First-principles data

| Formula | Space group | Theory | Result |
|---|---|---|---|
| Ba3SrAu2O | Cmme, orthorhombic | MACE-MPA-0 (machine-learned potential) | G_VRH 16.14 GPa; polycrystalline Young's modulus (Hill) 41.39 GPa; max. Γ phonon freq. (computed cell) 298.0 cm^-1; energy per atom referenced to the Immm atomic arrangement -3.400 meV atom⁻¹; Poisson's ratio (Voigt–Reuss–Hill average) 0.282; polycrystalline P-wave velocity 2.861 km s⁻¹ |
| NaTi2PbO6 | C2/c | MACE-MPA-0 (machine-learned potential) | G_VRH 20.84 GPa; polycrystalline Young's modulus (Hill) 56.05 GPa; Poisson's ratio (Voigt–Reuss–Hill average) 0.344; polycrystalline P-wave velocity 4.427 km s⁻¹; polycrystalline shear wave velocity 2.156 km s⁻¹; Debye characteristic temperature from elastic data 288.5 K |